Simulation summary

Task: estimate the r2SCAN shifted to the HSE06 gap result for Nb<sub>2</sub>O<sub>12</sub>SSi<sub>2</sub> (Cc, monoclinic).
Answer: refractive index at 589 nm (at 46° from a) 1.78, refractive index at 589 nm (along b) 1.82 and refractive index at 589 nm (at 10° from c) 1.83

Task: estimate the r2SCAN+U shifted to the HSE06 gap result for BaCoPaO5 (C2/c).
Answer: refractive index at 589 nm (at 27° from c) 2.01, refractive index at 589 nm (along b) 2.11 and refractive index at 589 nm (at 49° from a) 2.12

Task: estimate the r2SCAN+rVV10 shifted to the HSE06 gap result for Ag<sub>2</sub>I<sub>6</sub>Tc (R-3, rhombohedral).
Answer: refractive index at 589 nm (across c) 2.70 and refractive index at 589 nm (along c) 2.33

Task: estimate the r2SCAN shifted to the HSE06 gap result for RbPbSbO4 (P21/m).
Answer: refractive index at 589 nm (perpendicular to the ab plane) 1.83, refractive index at 589 nm (along b) 1.87 and refractive index at 589 nm (along a) 1.88

Q: What does r2SCAN shifted to the HSE06 gap with spin–orbit coupling give for Bi<sub>3</sub>GaO<sub>6</sub> (Cmc2<sub>1</sub>, orthorhombic)?
A: The refractive index at 589 nm (along a) is 2.57, the refractive index at 589 nm (along b) is 2.50 and the refractive index at 589 nm (along c) is 2.53.

Task: estimate the r2SCAN+rVV10 shifted to the HSE06 gap result for Na3Ba3AsP2 (P-62m).
Answer: refractive index at 589 nm (across c) 3.33 and refractive index at 589 nm (along c) 3.17

Q: What does r2SCAN+rVV10 shifted to the HSE06 gap give for ClGdH<sub>2</sub>O<sub>2</sub> (Pnma, orthorhombic)?
A: The refractive index at 589 nm (along a) is 1.85, the refractive index at 589 nm (along b) is 1.85 and the refractive index at 589 nm (along c) is 1.82.

Task: estimate the r2SCAN shifted to the HSE06 gap result for Ba7Nb3O15 (P1).
Answer: refractive index at 589 nm (at 3° from c) 2.04, refractive index at 589 nm (at 12° from b) 2.07 and refractive index at 589 nm (nearly perpendicular to the bc plane) 2.18

Q: What does r2SCAN+U shifted to the HSE06 gap give for Fe<sub>5</sub>O<sub>12</sub>Si<sub>3</sub> (Cc, monoclinic)?
A: The refractive index at 589 nm (at 3° from c) is 2.01, the refractive index at 589 nm (at 47° from a) is 2.02 and the refractive index at 589 nm (at 33° from b) is 2.03.

Q: What does r2SCAN+U shifted to the HSE06 gap give for Cr<sub>3</sub>Cs<sub>2</sub>F<sub>12</sub>Li (R-3m, rhombohedral)?
A: The refractive index at 589 nm (across c) is 1.52 and the refractive index at 589 nm (along c) is 1.56.

Task: estimate the r2SCAN+U+rVV10 shifted to the HSE06 gap result for Br<sub>2</sub>I<sub>4</sub>Tl<sub>2</sub>V (C2/m, monoclinic).
Answer: refractive index at 589 nm (at 44° from c) 1.56, refractive index at 589 nm (at 40° from a) 2.10 and refractive index at 589 nm (along b) 2.33

Q: What does r2SCAN shifted to the HSE06 gap give for O<sub>6</sub>SnWZn (P-31c, trigonal)?
A: The refractive index at 589 nm (across c) is 2.32 and the refractive index at 589 nm (along c) is 2.28.

Task: estimate the r2SCAN shifted to the HSE06 gap result for H<sub>8</sub>LaN<sub>4</sub>Rb (C2/c, monoclinic).
Answer: refractive index at 589 nm (at 48° from a) 1.65, refractive index at 589 nm (at 21° from c) 1.68 and refractive index at 589 nm (along b) 1.70

Task: estimate the r2SCAN+U+rVV10 shifted to the HSE06 gap result for Cl<sub>6</sub>CrCsPu (C2, monoclinic).
Answer: refractive index at 589 nm (at 18° from c) 1.64, refractive index at 589 nm (along b) 1.68 and refractive index at 589 nm (at 21° from a) 1.69

Q: What does r2SCAN+rVV10 shifted to the HSE06 gap give for Cl<sub>4</sub>KLiPb (P2<sub>1</sub>/m, monoclinic)?
A: The refractive index at 589 nm (along b) is 1.85, the refractive index at 589 nm (at 29° from a) is 1.89 and the refractive index at 589 nm (at 11° from c) is 1.92.

Task: estimate the r2SCAN+rVV10 shifted to the HSE06 gap result for In<sub>2</sub>S<sub>5</sub>Zn<sub>2</sub> (R3m, rhombohedral).
Answer: refractive index at 589 nm (across c) 2.76 and refractive index at 589 nm (along c) 3.00